orthorhombic BaCaRu2O6 [Pmn21]
functional: MS-PBEl
remark: doubtful: a missing or small moment may come from starting with too little spin, or none
density of states within about 0.4 eV of the Fermi level: 0.803 states/eV per atom

orthorhombic Co2PtNi4(010) slab [Imm2], 8.7-Å-thick slab
functional: AM05
magnetic moment: 1.0 μB/atom

rhombohedral ScHfP2(10-10) slab [R-3m], 6.4-Å-thick slab
functional: r2SCAN+SOC
remark: doubtful: it includes the strain energy of another functional's geometry
surface energy: 2.1 J/m2

tetragonal NbWMo14 [P4/mmm], point defect V_Mo (q = 0) (site 4 of 5), 32-atom supercell
functional: HSE
density of states within about 0.4 eV of the Fermi level: 0.469 states/eV per atom

tetragonal Nb5Ir4Zn [P4/mmm], point defect V_Ir (q = 0) (site 2 of 2), 40-atom supercell
functional: r²SCAN
density of states within about 0.4 eV of the Fermi level: 0.780 states/eV per atom

RuIr2Co2, (0001) film, film thickness ~10 Å, plane indexed on the ordered lattice, Cu replacing the outermost Ir atoms
functional: BEEF-vdW
density of states within about 0.2 eV of the Fermi level: 1.182 states/eV per atom
spin polarisation near the Fermi level: -35.46 %
largest spin moment on one atom: 1.396 μB

orthorhombic InGa7Sb8 [Pmm2]
functional: r²SCAN
lattice constant a: 4.376 Å
lattice constant b: 8.759 Å
lattice constant c: 12.35 Å

LaCu2GaGe [P4/nmm], Al substituting for Ga, 25% Al
functional: GGA-PBEsol
density of states within about 0.4 eV of the Fermi level: 0.416 states/eV per atom

rhombohedral CrTi3TaC5 [R3m], point defect Hf_Ti (site 3 of 3), 1 out of 12
functional: MACE-MPA-0 (machine-learned potential)
substitution energy: 0.1 eV

triclinic Pt2Pd8Bi [P-1], point defect V_Pd (q = 0) (site 3 of 4), 33-atom host supercell, chemical potentials taken from the elemental phases
functional: HSE
remark: doubtful: it includes the strain energy of another functional's geometry
formation energy: 1.0 eV

ScCo2BSi [I4mm]
functional: PET-OMat-S (machine-learned potential)
shear modulus (Hill average): 105.3 GPa
Young's modulus (Hill average): 263.9 GPa
elastic constant C11: 307.0 GPa
elastic constant C12: 122.8 GPa
elastic constant C13: 119.7 GPa
elastic constant C33: 267.7 GPa

rhombohedral BeZn4S3Te2(11-20) slab [R3m], 5.9-Å-thick slab
functional: HSE
ionization potential: 6.0 eV

tetragonal Sc4WRu5(110) slab [P4/mmm], 8.9-Å-thick slab
functional: r²SCAN
work function: 4.2 eV

tetragonal CaYRh2(110) slab [P4/mmm], 9.5-Å-thick slab
functional: GGA-PBEsol
density of states within about 0.2 eV of the Fermi level: 0.675 states/eV per atom

monoclinic Zr2AuAl2 [C2/m], point defect Ga_Au, 1 out of 6
functional: r2SCAN+D3(BJ)-ATM
substitution energy: 0.1 eV

monoclinic SnSi8C [Cm]
functional: r²SCAN
mean distance from Si to its nearest neighbour: 2.251 Å

cubic CaY6Se8 [Fm-3m], point defect B_i (q = 0), 60-atom host supercell, chemical potentials taken from the elemental phases
functional: SG4
remark: doubtful: it includes the strain energy of another functional's geometry
formation energy: 2.2 eV

orthorhombic Fe5Co6Al(001) slab [Immm], 6.0-Å-thick slab
functional: GGA-PBEsol
mean distance to the nearest neighbour: 2.396 Å
distance between the film's outermost nuclei: 4.009 Å
shortest distance between two atoms: 2.370 Å

mitrofanovite Pt3Te4 [R-3m], point defect Zr_Pt (next to 3 Pt and 3 Te), 1 out of 12
functional: optB88-vdW
remark: doubtful: it includes the strain energy of another functional's geometry
substitution energy: -1.4 eV

Cu3Zn [Pm-3m], (111) surface, 6.3 Å film
functional: r²SCAN
work function: 4.7 eV

tetragonal La4AsTe7 [P-4m2], point defect V_Te (q = 0) (site 3 of 5), 24-atom supercell
functional: r²SCAN
mean outward shift of the defect site's first shell of neighbours: -0.006 Å
largest shift of a host atom: 0.061 Å

tetragonal PdNi3(110) slab [P4/mmm], 3.6-Å-thick slab
functional: GGA-PBEsol
surface energy: 2.3 J/m2

GaAl4N5 [I-4]
functional: HSE
computed band gap: 4.6 eV

monoclinic Hf18Zr6N11F [Cm]
functional: r2SCAN-L
density of states within about 0.4 eV of the Fermi level: 0.612 states/eV per atom